Calculated properties

Calculations on BaNb7O9 (space group P4/mmm) with r2SCAN meta-GGA yield a plasma frequency ωp of 2.91 eV, a root-mean-square Fermi velocity of 4.48 ×10⁵ m/s, a product of electrical resistivity ρ and carrier mean free path λ of 27.5 ×10⁻¹⁶ Ω m², a lowest plasma frequency ωp of 1.52 eV, a largest intraband plasma frequency of 3.40 eV and a ρ × λ (best axis) of 20.6 ×10⁻¹⁶ Ω m².
With r2SCAN meta-GGA, we obtain for Na6PoO6 (space group R-3) a hole effective mass in the ab plane of 13 m_0 and a hole effective mass along c of 21 m_0.